{"compound": "trigonal Mg6Sn2O", "space_group": "P-3m1", "method": "PBEsol", "elastic stiffness constant C33 [GPa]": 94.68, "elastic stiffness constant C44 [GPa]": 20.20, "maximum zone-centre phonon frequency ω_max of the modelled cell [cm-1]": 337.6, "Poisson's ratio (Voigt–Reuss–Hill average)": 0.303, "longitudinal wave speed cL in a polycrystal [km/s]": 4.870, "transverse wave speed cT in a polycrystalline solid [km/s]": 2.591}
{"compound": "RhPtNiAl3", "space_group": "P4mm", "method": "PBEsol", "elastic stiffness constant C33 [GPa]": 226.6, "elastic stiffness constant C44 [GPa]": 111.8, "Poisson's ratio (Voigt–Reuss–Hill average)": 0.345}
{"compound": "TaMo7", "space_group": "R-3m", "method": "PBEsol", "elastic stiffness constant C33 [GPa]": 419.1, "elastic stiffness constant C44 [GPa]": 143.4, "Poisson's ratio (Voigt–Reuss–Hill average)": 0.299, "longitudinal wave speed cL in a polycrystal [km/s]": 6.231, "transverse wave speed cT in a polycrystalline solid [km/s]": 3.336, "Debye temperature (elastic) [K]": 444.2}
{"compound": "rhombohedral Sc8CS4", "space_group": "R-3m", "method": "PBEsol", "elastic stiffness constant C33 [GPa]": 163.8, "elastic stiffness constant C44 [GPa]": 59.54, "Poisson's ratio (Voigt–Reuss–Hill average)": 0.245}
{"compound": "hexagonal Sc3Ru3Ge2Si", "space_group": "P-62m", "method": "PBEsol", "elastic stiffness constant C33 [GPa]": 215.8, "elastic stiffness constant C44 [GPa]": 118.6, "Poisson's ratio (Voigt–Reuss–Hill average)": 0.254, "longitudinal wave speed cL in a polycrystal [km/s]": 6.348, "transverse wave speed cT in a polycrystalline solid [km/s]": 3.647, "Debye temperature (elastic) [K]": 484.3}
{"compound": "tetragonal CaRhSi", "space_group": "P4/nmm", "method": "PBEsol", "elastic stiffness constant C33 [GPa]": 78.87, "elastic stiffness constant C44 [GPa]": 45.69, "Poisson's ratio (Voigt–Reuss–Hill average)": 0.225, "longitudinal wave speed cL in a polycrystal [km/s]": 5.436, "transverse wave speed cT in a polycrystalline solid [km/s]": 3.237, "Debye temperature (elastic) [K]": 398.9}
{"compound": "Y8GaSe4S3", "space_group": "R-3m", "method": "HSE06", "elastic stiffness constant C33 [GPa]": 129.4, "elastic stiffness constant C44 [GPa]": 69.00, "Poisson's ratio (Voigt–Reuss–Hill average)": 0.238}
{"compound": "tetragonal Mg4Pt5Cu", "space_group": "P4/mmm", "method": "PBEsol", "elastic stiffness constant C33 [GPa]": 167.5, "elastic stiffness constant C44 [GPa]": 92.57, "Poisson's ratio (Voigt–Reuss–Hill average)": 0.323, "longitudinal wave speed cL in a polycrystal [km/s]": 4.258, "transverse wave speed cT in a polycrystalline solid [km/s]": 2.176, "Debye temperature (elastic) [K]": 295.0}
{"compound": "tetragonal RuCuAl3", "space_group": "I4mm", "method": "PBEsol", "elastic stiffness constant C33 [GPa]": 253.6, "elastic stiffness constant C44 [GPa]": 104.4, "Poisson's ratio (Voigt–Reuss–Hill average)": 0.276, "longitudinal wave speed cL in a polycrystal [km/s]": 6.592, "transverse wave speed cT in a polycrystalline solid [km/s]": 3.667, "Debye temperature (elastic) [K]": 510.4}
{"compound": "Sr4SnP", "space_group": "P4/mmm", "method": "PBEsol", "elastic stiffness constant C33 [GPa]": 69.72, "elastic stiffness constant C44 [GPa]": 11.66, "Poisson's ratio (Voigt–Reuss–Hill average)": 0.270, "longitudinal wave speed cL in a polycrystal [km/s]": 3.762, "transverse wave speed cT in a polycrystalline solid [km/s]": 2.111, "Debye temperature (elastic) [K]": 212.2}
{"compound": "TaMo3Se6Te2", "space_group": "P-6m2", "method": "rVV10", "elastic stiffness constant C33 [GPa]": 54.08, "elastic stiffness constant C44 [GPa]": 13.65, "Poisson's ratio (Voigt–Reuss–Hill average)": 0.306}
{"compound": "hexagonal ordered Hf0.5Zr0.5N", "space_group": "P-6m2", "method": "PBEsol", "elastic stiffness constant C33 [GPa]": 557.8, "elastic stiffness constant C44 [GPa]": 127.7, "Poisson's ratio (Voigt–Reuss–Hill average)": 0.249}